Calculated properties

According to r²SCAN, Hf2GeSi (space group P2_1/m, no. 11) has a V/N of 17.5 Å^3/atom. According to r²SCAN, VAu8Al2 (space group Cm, no. 8) has a V/N of 17.4 Å^3/atom.